PBEsol predicts that the (001) surface of CoNi4 in I4/m (6.9 Å film) has a calculated VBM–CBM gap of 0.00 eV.